- the gas-phase dissociative ionization e⁻ + GeMe3(O2CH) → GeMe3 + O2CH⁺ (rearranged) + 2 e⁻: r2SCAN-D4//ωB97X-D3(BJ) (remark: not checked against measurements) thermochemical reaction threshold ΔE(0 K) 12.01 eV